Simulation summary

r²SCAN+rVV10 shifted to the HSE06 gap run on NiS6F2 [C2/m] finished: RI (long-wavelength limit) = 2.35, ε_∞ = 5.50, optical constant n at 589 nm = 2.47, static electronic birefringence = 0.479, birefringence at 589 nm = 0.578, direct absorption onset at α = 1 μm⁻¹ = 2.63 eV